With r2SCAN, we obtain for a (110)-oriented ZnSiAsP surface [I2₁2₁2₁, No. 24] a specific surface energy of 0.86 J m⁻².

With r2SCAN, we obtain for a (123)-oriented intermetallic Sc₆MgIr₅ surface [Immm, No. 71] a specific surface energy of 1.72 J m⁻².

With r2SCAN, we obtain for the (20-21) surface of CaMn2As2 [P-3m1] a specific surface energy of 0.89 J m⁻².

With r2SCAN, we obtain for the (111̄) facet of La₄Al₂O₉ (lanthanum aluminum oxide) [P2₁/c, No. 14] a specific surface energy of 1.10 J m⁻².

With r2SCAN, we obtain for the (101) surface of TiMo3 [Immm] a specific surface energy of 3.20 J m⁻².

With r2SCAN, we obtain for the (001) facet of TlMn₂Se₄ (thallium manganese selenide) [P2/m, No. 10] a specific surface energy of 0.13 J m⁻².

Calculations on a (100)-oriented BeCdGe₂Sb₄ surface [I4̄, No. 82] with r2SCAN yield a specific surface energy of 0.67 J m⁻².

With r2SCAN, we obtain for a (011̄2)-oriented intermetallic Au₂ZnAl₂ surface [P3̄m1, No. 164] a specific surface energy of 1.05 J m⁻².

With r2SCAN, we obtain for a (111)-oriented intermetallic MoPd₇ surface [Fm3̄m, No. 225] a specific surface energy of 1.56 J m⁻².

With r2SCAN, we obtain for the (100) surface of Sc2TaOs3 [Cmmm] a specific surface energy of 2.73 J m⁻².

Calculations on the (10-11) surface of Ca3Al2O6 [R3] with r2SCAN yield a specific surface energy of 1.18 J m⁻².

With r2SCAN, we obtain for the (100) facet of Mg₂HgTe₃ (magnesium mercury telluride) [Imm2, No. 44] a specific surface energy of 0.26 J m⁻².